* gas-phase reaction ZnCl2(OMe2) → ZnCl2 + Me2O: PBE0-D3(BJ) initial-state Zn-O bond length for the ligand that is lost 2.093 Å, overall Wiberg-Mayer bond order between the leaving ligand and the rest of the complex 0.12, relaxed force constant (1/compliance constant) of the scissile bond 66 N/m, q_Bader(leaving ligand) in the reactant 0.05 e, vertical electronic dissociation energy (unrelaxed fragments) 95 kJ mol⁻¹